First-principles data

When an unsupported (111) nanosheet comprising 6 cationic layers of m-ZrO2 (P21/c) (bare, 1 La_Zr and 1 H_i per 49 Å² cell, dopant sites in the first subsurface cation layer) is calculated with PBEsol on r²SCAN+rVV10 geometries (remark: the same calculation in r2SCAN+rVV10 missed its lab check), the dopant segregation energy (mid-film reference, negative when segregation is favored) is -0.750 eV per La.